crystal	system	functional	remark	activation energy Ea [eV]	reverse barrier from the adsorbed products [eV]
amorphous SiO2 with 4.1 OH per nm²	reaction O-H* + O-SiH(NMe2)2* → (O)2SiH(NMe2)* + HNMe2 (later ligand exchange; following O-H* + SiH(NMe2)3 → O-SiH(NMe2)2* + HNMe2; the grafted Si is bonded to one O of the surface), 1.45 nm² cell	ωB97M-V//r²SCAN+rVV10	r2SCAN+rVV10 missed its lab check on barriers; one patch of a glass that a learned potential made	0.55	0.71